Calculated properties

At the PBEsol level, the (112̄0) facet of MnNiF₆ [R3̄] (7.4 Å film) shows a surface energy σ of 0.91 J/m².
At the r2SCAN+SOC level, the (001) facet of RbCuTe₃ [C2/c] (7.7 Å film) shows a surface energy σ of 0.17 J/m².
At the SOGGA level, the (001) surface of ThPt2 [I4/mmm] (21.5 Å film) shows a surface energy σ of 1.24 J/m².
According to PBEsol, the (110) facet of rutile plumbic oxide (3.5 Å film) has a surface energy σ of 1.04 J/m².
At the vdW-DF3-opt1 level, the (010) facet of In₂Ga₃P₂Sb₃ [Cm] (8.5 Å film) (remark: doubtful: it includes the strain energy of another functional's geometry) shows a surface energy σ of 0.58 J/m².
According to r2SCAN+SOC, the (110) surface of Au2Ag3Cu2 [Cmmm] (12.0 Å film) (remark: doubtful: it includes the strain energy of another functional's geometry) has a surface energy σ of 1.20 J/m².
At the HSE06 level, the (100) surface of Y2Co2Ga [Cmmm] (3.7 Å film) (remark: doubtful: it includes the strain energy of another functional's geometry) shows a surface energy σ of 1.28 J/m².
At the rev-vdW-DF2 level, the (100) facet of CaPd₂In₇ [I4/mmm] (9.2 Å film) (remark: doubtful: it includes the strain energy of another functional's geometry) shows a surface energy σ of 0.82 J/m².
At the PET-OMat-S (machine-learned potential) level, the (100) facet of TaAlB [Cmcm] (6.6 Å film) shows a surface energy σ of 2.69 J/m².
According to PBEsol, the (112̄0) facet of Cd₄Se₃Te [R3m] (10.9 Å film) has a surface energy σ of 0.30 J/m².
At the r²SCAN level, the (010) facet of chromium disilicide (CrSi₂) [Fddd] (9.5 Å film) shows a surface energy σ of 1.89 J/m².
According to PET-OMat-S (machine-learned potential), the (100) facet of ThCo₂P₂ [P4/nmm] (6.0 Å film) has a surface energy σ of 1.36 J/m².
At the LDA level, the (010) facet of NiBi₃ [Pnma] (8.2 Å film) (remark: doubtful: it includes the strain energy of another functional's geometry) shows a surface energy σ of 0.67 J/m².
According to HSE06, the (101̄1) facet of SrAg₂Te₂ [P3̄m1] (14.2 Å film) has a surface energy σ of 0.19 J/m².
At the PBEsol level, the (11-20) surface of Nb3V4Sn2 [P-3m1] (6.7 Å film) shows a surface energy σ of 2.17 J/m².
According to PET-OMAD-S (machine-learned potential), the (101) facet of Ti₅ZnSb₂ [I4/mcm] (4.6 Å film) has a surface energy σ of 1.49 J/m².